C6H8N10 [P21/c]; DD-r2SCANH; calculated Eg 5.51 eV
BaP3 [C2/m]; AFQMC on the volume (with the RPA's size correction); AFQMC bulk modulus 46.2 GPa; volume from auxiliary-field quantum Monte Carlo 24.39 Å³/atom; auxiliary-field quantum Monte Carlo correction to the volume -0.8 %
ZnCrF5 [C2/c], start: HSE06; spin-polarised G₀W₀@HSE06; height of the lowest empty d state above the conduction band bottom from one-shot GW on top of HSE06 0.00 eV
CuAl2-type diiron boride; r2SCAN with spin-orbit coupling in second variation; orbital moment mL of the most magnetic atom calculated with r²SCAN 0.056 μB
monoclinic strontium aluminate; r²SCAN; crystal density 3.56 g cm⁻³; energy relative to competing phases -7 meV atom⁻¹; cohesion energy 6.23 eV/atom
KCrF6 [R-3]; the RPA on the spins' coupling (on r2SCAN+U's orbitals) (remark: too small to rank the orders); energy of antiparallel relative to parallel spins in the random phase approximation -1 meV per magnetic atom
PtBaI6 [R-3]; derived from G₀W₀@HSE06; ΔEg (G₀W₀ − HSE06) 0.84 eV
ZnLi4N2 [Immm]; AFQMC on cohesion (with the RPA's size correction); AFQMC atomization energy per atom 2.93 eV/atom; relative correlation contribution to the cohesive energy 51.3 %